Simulation summary

Formula & Case & Method & Remark & ²⁹Si isotropic hyperfine coupling constant [MHz] & Anisotropic HF interaction constant b for ²⁹Si (defined by A∥ = a + 2b) [MHz] \\
\hline
diamond cubic elemental silicon & Ru_i center, charge -1, spin 1/2, about D2d symmetry, nucleus: Si with 4 Si at 2.31 to 2.38 Å and 1 Ru at 2.44 Å, 2.44 Å from the atom with the most spin, mean of 4 alike & HSE06 hybrid DFT & the isotropic part lacks core polarization & -8.11 & -8.38 \\